DFT results

The (010) surface of Mg4La2PtAg (Amm2) (11.0 Å film) was studied in HSE06 hybrid DFT, where its workfunction equals 3.19 eV.
Within HSE06 hybrid DFT, the (010) surface of LaCo2Ga5 (Immm) (10.2 Å film) is found to have a workfunction of 3.91 eV.
Within DFT (PBEsol), a Ba$_2$GaSe(001) slab (Cmcm) (6.8 Å thin film) is found to have a workfunction of 2.15 eV.
Within SOGGA, an YSc$_2$S$_3$(11$\bar{2}$0) slab (P$\bar{3}$m1) (7.4 Å thin film) is found to have a workfunction of 2.95 eV.
Within DFT-LDA, the (110) surface of PdAl4Si (I41/amd) (4.2 Å film) is found to have a workfunction of 4.41 eV.
Within HSE06 hybrid DFT, the (110) surface of La3Pd2Au3 (Cmcm) (7.7 Å film) is found to have a workfunction of 3.12 eV.
a Ta$_2$NbCo$_9$(0001) slab (R$\bar{3}$m) (18.5 Å thin film) was studied in DFT (PBEsol), where its workfunction equals 4.98 eV.
Within vdW-DF2, a MnNi$_3$(100) slab (I4/mmm) (7.0 Å thin film) (remark: not the ground state) is found to have a workfunction of 4.35 eV.
a Co$_5$NiAl$_6$(100) slab (P2/m) (18.0 Å thin film) was studied in SG4, where its workfunction equals 4.83 eV.
Within DFT-LDA, a Zr$_5$S$_2$(001) slab (C2/c) (6.4 Å thin film) is found to have a workfunction of 3.84 eV.
a FeRhAl$_2$(110) slab (P4/mmm) (6.2 Å thin film) was studied in r2SCAN meta-GGA, where its workfunction equals 4.75 eV.
a Sr$_2$InAs$_2$(100) slab (Cmc2$_1$) (4.3 Å thin film) was studied in HSE06 hybrid DFT (remark: doubtful: this k-mesh is coarse for a metal), where its workfunction equals 3.47 eV.
a NiZn$_2$Al$_6$(10$\bar{1}$0) slab (P$\bar{6}$2m) (17.9 Å thin film) was studied in r2SCAN+rVV10, where its workfunction equals 4.55 eV.
a Hf$_2$RuRh(110) slab (Fm$\bar{3}$m) (4.6 Å thin film) was studied in DFT (PBEsol), where its workfunction equals 4.11 eV.
a CaPtP(11$\bar{2}$0) slab (P6$_3$/mmc) (6.0 Å thin film) was studied in rev-vdW-DF2, where its workfunction equals 4.06 eV.
Within HISS, a two-dimensional crystal of TiV$_2$Se$_6$ (remark: doubtful: this k-mesh is coarse for a metal) is found to have a workfunction of 5.75 eV.